DFT results

Crystal, Case, Theory, Remark, Result
sphalerite-type AlN with Cr occupying 16.7% of the cation sublattice, "fully relaxed, single Al40Cr8N48 SQS", HSE06 on r²SCAN+rVV10 geometries, not checked against measurements, "valence-band maximum relative to that of the wurtzite phase, aligned at the anions 0.45 eV; LUMO level relative to the wurtzite phase's LUMO, aligned at the anions -0.05 eV"
gas-phase reaction [GaH2(NEt2)]2 → 2 GaH2(NEt2), -, a collision-limit estimate on PBE0-D3(BJ), not checked against measurements, log10 of an upper bound on the high-pressure rate constant in s⁻¹ at 200 °C 0.1; log10 of an upper bound on the high-pressure rate constant in s⁻¹ at 300 °C 3.7; log10 of an upper bound on the high-pressure rate constant in s⁻¹ at 400 °C 6.2
"InGaZnO4 (amorphous, low density, 5.53 g/cm³)", "O atom (bonded to 2 In, 1 Ga and 1 Zn; 3.10 Å from the defect) at an O vacancy (charge 0; the missing O was bonded to 2 In and 1 Ga; nearest metals Ga at 1.2 Å, In at 1.8 Å, In at 2.6 Å, Ga at 3.3 Å and Zn at 3.6 Å)", r2SCAN, not checked against measurements; a learned potential made the glass; with the core hole its sign may differ, "ΔEB(O 1s, initial state) with respect to the pristine-film O average 0.13 eV; O 1s BE shift (initial state only, same atom, defective minus pristine) -0.10 eV"
monoclinic HfO2(010) between TiN(001) electrodes with 3.7 more O per nm², "O on N's site (in the electrode's outer plane; nearest its centre are O at 0.0 Å, Ti at 2.1 Å and Ti at 2.2 Å) in a stack", PBEsol on r²SCAN geometries, atoms' shifts narrowly missed their lab check; one small model of the interface, "initial-state Ti 2p binding energy shift due to the defect, for a single atom 2.1 Å from the defect centre 0.13 eV; change in Ti 2p binding energy on introducing the defect (initial-state model, 4-atom average at 2.2 Å from the defect centre) 0.06 eV; change in N 1s binding energy on introducing the defect (initial-state model, 2-atom average for the lower-valued of 2 kinds of site 2.9 Å from the defect centre) -0.04 eV; defect-induced N 1s BE shift without final-state effects (mean of 4 atoms 2.9 Å from the defect center, higher signed value of the 2 site types there) 0.01 eV; change in O 1s binding energy on introducing the defect (initial-state model, 2-atom average at 2.9 Å from the defect centre) 0.04 eV; initial-state N 1s binding energy shift due to the defect, for a single atom 3.0 Å from the defect centre 0.01 eV"
"e + SiH2(AsH3) → H + SiH(AsH3)+ + 2e (dissociative ionization, gas phase)", -, CCSD(T)//ωB97X-D3(BJ), not checked against measurements, thermodynamic threshold (T = 0 K) 10.04 eV
aqueous [HfF3(OH)2(H2O)]⁻, "octahedral, singlet", ωB97M-V/SMD//B3LYP-D4 with no outer waters, -, HOMO energy -10.520 eV; LUMO level (possibly a diffuse orbital) 0.767 eV; ΔE_solv (continuum model) -321.0 kJ mol⁻¹; dipole moment relative to the centre of mass 7.97 D
hydroxyl-terminated α-Al2O3(0001) at a bridging OH coverage of 15.3 nm⁻², "surface O atom (bonded to 2 Al, and to Hf of the adsorbate; accepting an H bond from O; 0.1 Å above the adsorbate-free surface's top heavy atom) beside the adsorbed product of the step O-H* + Hf(MeCp)2Me(OMe) → O-Hf(MeCp)2(OMe)* + CH4, surface concentration Γ = 0.73 nm⁻²", PBEsol ΔSCF on r²SCAN+rVV10 geometries, "its lab check passed, but had no case like this; the product may have lower forms", binding energy Eb of the oxygen 1s level with respect to the vacuum level of the surface without adsorbates (calibrated to one measured line) 533.65 eV; O 1s BE shift from the substrate signal -0.69 eV
"breaking of the Ti-O bond in a cluster model of TiO2, Ti(OH)2F-OTi(OH)3, on reaction with HF in the aqueous phase", "1 M etchant, 3 more waters treated explicitly, bond from the metal to the incoming group forms first", ωB97M-V/SMD//B3LYP-D4, "this method missed its lab check; the metal has fewer neighbors than in many solids, so may react far more easily than its film; the metal may hold too few waters; ωB97M-V's barriers on metals are below measured ones; forms with a further bridge, which can be much lower, were left out", gas-phase electronic term ΔE‡_gas of the Gibbs energy of activation at 25 °C 57.0 kJ mol⁻¹; continuum solvation correction ΔΔG_solv to the free-energy barrier at 25 °C 7.6 kJ mol⁻¹; zero-point energy contribution to the Gibbs free energy of activation at 25 °C -12.6 kJ mol⁻¹; thermal enthalpy contribution to the Gibbs free energy of activation at 25 °C 1.7 kJ mol⁻¹; -TΔS term in the Gibbs free energy barrier at 25 °C -6.2 kJ mol⁻¹
"thermal ALD of Ru on Ru(0001) from Ru(Me-amd)2(CO)2, then O2, then NH3", "doses: 10 Pa for 2 s then 100 Pa for 10 s then 100 Pa for 10 s, with 5 s purges, Me-amd: N,N'-dimethylacetamidinate", a mean-field microkinetic model on optB88-vdW//rev-vdW-DF2 (worse than guessing on published processes), "this model missed its lab check; the model has no sink for the precursor's carbon, so any that stays limits growth; no sign that the precursor is stable", upper temperature limit of the ALD window (scanned from 50 to 400 °C) 400 °C
β-trisilicon tetranitride, "nitrogen-site sulfur (S_{N}), nitrogen site having 3 silicon neighbours, mean distance 1.73 Å, excess of spin-up over spin-down worth 1 μB at charge 0 and 0 μB at charge -1", HISS + one-dimensional multiphonon theory with HSE06 coupling, "one charge is never the lowest (negative U); such values missed their lab check badly, and real capture can be far faster", "direct multiphonon electron capture cross-section at 300 K, charge state 0 1.8e-16 cm²"
amorphous indium gallium zinc oxide with an atomic ratio of In:Ga:Zn = 1:1:2, "In atom (neighbours O at 2.10, 2.11, 2.14 and 2.18 Å; nearest metal Zn at 2.81 Å; 2.06 Å from the defect) with the most spin in its sphere at an O vacancy (charge +1; the missing O was bonded to 3 In and 1 Zn; nearest metals Zn at 1.9 Å, In at 2.1 Å, In at 2.4 Å, In at 2.7 Å and Zn at 3.6 Å)", LAK on r²SCAN geometries, not checked against measurements; a learned potential made the glass; it may ionize in a larger cell; the isotropic part lacks core polarization; this form is never the stable one in HSE06, a_iso(¹¹⁵In) 3708 MHz; smallest-magnitude eigenvalue of the In-115 hyperfine matrix 3634 MHz; ¹¹⁵In hyperfine coupling tensor principal component (intermediate in magnitude) 3638 MHz; largest-magnitude principal value of the ¹¹⁵In hyperfine tensor 3852 MHz
nitrogen vacancy near the Al2O3/GaN(0001) interface, "3.5 Å deep in GaN from interface 2, the N-polar (000-1) face of GaN in contact with Al2O3, 4-fold Ga coordinated", HSE06, one site in one model; a metastable level; this method missed its lab check, "Franck–Condon (vertical) charge transition level, 0 → -1, above the GaN valence band edge 3.84 eV; energy gained by relaxing the defect in charge state -1 from the geometry of charge state 0 0.77 eV; Franck–Condon (vertical) charge transition level, -1 → 0, above the GaN valence band edge 2.24 eV; energy gained by relaxing the defect in charge state 0 from the geometry of charge state -1 0.83 eV; offset ΔQ of the potential energy minima in the configuration coordinate diagram, 0/-1 3.1 amu^½ Å"
polar orthorhombic (Pca21) Hf0.5Zr0.5O2 with Sc on 12.5% of the cation sites and compensating vacancies on 3.12% of the O sites, "(111) film at 0% biaxial strain, one quasi-random Hf14Zr14Sc4O62 cell", r²SCAN+rVV10, -, crystal density 7.667 g/cc; effective frequency of the polar lattice vibrations 266 cm-1
C + Rh system (two neutral atoms in free space), "lowest-lying state found, unrestricted orbitals", scalar-relativistic r²SCAN, -, net number of unpaired electrons at 0.45 Å 1; net number of unpaired electrons at 0.5 Å 1; net number of unpaired electrons at 0.6 Å 1; net number of unpaired electrons at 0.7 Å 1; net number of unpaired electrons at 0.8 Å 1; net number of unpaired electrons at 0.9 Å 1
parallel bilayer of InSe in AbbA AbbA stacking, "atomic planes listed from the bottom, A/B/C for anions and a/b/c for cations", HSE06-D3(BJ) on r²SCAN+rVV10 geometries, "not checked against measurements; sensitive to the layer spacing, which this method didn't relax", energy difference ΔE from the AbbA BccB stacking order 138.06 meV per unit cell
α-cristobalite SiO2(101) with 4.9 single silanols per nm², "reaction O-H* + SiMe3Cl → O-SiMe3* + HCl (first ligand exchange), 1.63 nm² cell", transition-state theory on rev-vdW-DF2//r²SCAN+rVV10, r2SCAN+rVV10 missed its lab check on barriers, "log10(rate/s⁻¹) per free site from the gas at 1 Torr, 100 °C -7.2; log10(rate/s⁻¹) per free site from the gas at 1 Torr, 200 °C -5.7; log10(rate/s⁻¹) per free site from the gas at 1 Torr, 300 °C -4.6; log10(rate/s⁻¹) per free site from the gas at 1 Torr, 400 °C -3.9; log₁₀ of the first-order rate constant for reaction from the adsorbed state, in s⁻¹, at 100 °C -1.9; log₁₀ of the first-order rate constant for reaction from the adsorbed state, in s⁻¹, at 200 °C 1.0"
B1 lanthanum monobismuthide, r2SCAN lattice parameters and atomic positions, r²SCAN+SOC, "without dispersion, so weakly bound layers or chains may lie too far apart", ρ₀λ product (constant mean free path approximation) 101 ×10⁻¹⁶ Ω m²
an O dangling bond (backed by three Hf) near the interface of amorphous HfO2 on monolayer WS2, 1.5 Å into the amorphous HfO2 from interface 2, HSE06+D3(BJ), one site in one model; one charge is only metastable; this method missed its lab check, ε(0/-1) − E_VBM (monolayer WS2) -0.07 eV; transition level below conduction band of monolayer WS2 (0/-1) 2.14 eV; defect level (0/-1) above EV of a-HfO2 1.27 eV; E_CBM(a-HfO2) − ε(0/-1) 4.28 eV
amorphous indium gallium zinc oxide with an atomic ratio of In:Ga:Zn = 1:3:2, "Ga atom (bonded to 4 O at 1.83 to 1.91 Å), no defects, quench #7", r2SCAN, such values missed their lab check; a learned potential made the glass, quadrupole interaction constant C_Q of the ⁷¹Ga nucleus -13.7 MHz; EFG asymmetry parameter η 0.88
amorphous indium gallium oxide with an atomic In:Ga ratio of 1:5, "O atom (bonded to 1 In and 2 Ga; 3.58 Å from the defect) at an O vacancy holding one H (charge +1; as H on metal; the missing O was bonded to 3 Ga; nearest metals Ga at 1.9 Å, Ga at 2.1 Å, Ga at 2.3 Å, In at 3.0 Å and Ga at 3.4 Å)", r2SCAN, such values missed their lab check; a learned potential made the glass, electric quadrupole coupling constant C_Q of the O-17 nucleus 4.79 MHz; EFG asymmetry parameter η 0.81
rutile TiO2 with 1 Mg for Ti and 1 O vacancy in 8 formula units, "lowest arrangement found, (110) film clamped to the lattice of MoO2, space group P1, the ideal rutile cell's axes a ≤ b", r²SCAN+rVV10, "not checked against measurements; for one orientation of the dopants; the cell is polar, so this may be a frozen ferroelectric's response; undoped rutile TiO2 comes out much too soft; includes local shifts around the defects", P_ionic from formal oxidation states 12.6 μC/cm2
the gas-phase ion-pair formation e⁻ + PS2 → PS⁺ + S⁻ + e⁻, -, PBE0-D3(BJ)//ωB97X-D3(BJ), not checked against measurements, thermodynamic threshold (T = 0 K) 9.39 eV
pristine Cu(111), "reaction RuO4 → RuO3* + O* at a full inhibitor layer of pyrrole (bound by pyrrole → C4H4N* + ½ H2; 4.0 per nm²), 10 Pa gas pressure, 1.48 nm² cell", transition-state theory on optB88-vdW//r²SCAN+rVV10, "not checked against measurements; its electronic state is in doubt; the inhibitors move aside, over an unknown barrier; with estimated vibrations", "kB T² d ln k/dT for the reaction from the adsorbed state at 250 °C 1.22 eV; log10 k_fwd (k_fwd in s⁻¹, adsorbed reactant) at 250 °C 1.4; log10 of the backward rate constant (s⁻¹) at 250 °C 7.5; log10 of the forward rate per site in s⁻¹ at 250 °C, ignoring the reverse reaction 1.4"
dissociative electron capture by gaseous BHBr to give BH + Br⁻, -, B2GP-PLYP-D3(BJ)//ωB97X-D3(BJ), not checked against measurements, thermodynamic threshold (T = 0 K) 0.48 eV